Simulation summary

Q: What does HSE06 on r2SCAN+rVV10 geometries give for AlN, layered hexagonal, buckling suppressed by constraint, Y dopant on 8.33% of cation sites (clamped to the wurtzite phase's (0001) plane at -3% biaxial strain, one quasi-random Al44Y4N48 cell) (remark: not checked against measurements)?
A: The highest filled level relative to the wurtzite film's (aligned at the anions) is 0.41 eV and the lowest empty level relative to the wurtzite film's (aligned at the anions) is -1.340 eV.

Task: estimate the DD-PBE0 on HSE06 geometries result for Ge on Al's site next to Mg on Al's site in wurtzite AlN (space group P63mc) (charge -1, spin 1/2, about C1 symmetry, nucleus: Al with 4 N at 1.86 to 1.91 Å, 3.15 Å from the atom with the most spin) (remark: this charge is never the stable one).
Answer: quadrupole coupling eQVzz/h of ²⁷Al 2.39 MHz and net spin on the atom (in its Voronoi cell) 0.009 electrons

Task: estimate the RPBE//r2SCAN+rVV10 result for the reaction Hf* + 4 F* + 4 HCOOH(g) → Hf(HCOO)4(g) + 4 HF(g) at the added Hf atom (originally bonded to 6 F) on HfF₄(100) plus one HfF₄ unit (1.52 nm² cell) (remark: r2SCAN+rVV10 missed its lab check on which materials etch).
Answer: overall reaction energy per atom removed 1.59 eV

Q: What does harmonic transition-state theory on optB88-vdW//rev-vdW-DF2 give for the elementary step C₂H₄* → 2CH₂* on CoSi₂(110) (Co/Si-terminated) (remark: the same calculation in rev-vdW-DF2 missed its lab check on barriers)?
A: The log10 of the forward rate constant in s⁻¹ (200 °C) is -1.4, the log10 of the forward rate constant in s⁻¹ (300 °C) is 1.2, the log10 of the forward rate constant in s⁻¹ (400 °C) is 3.0, the log10 of the backward rate constant in s⁻¹ (300 °C, per site at unit coverages) is -0.6 and the log10 of the reaction probability per collision from the gas (300 °C) is -3.4.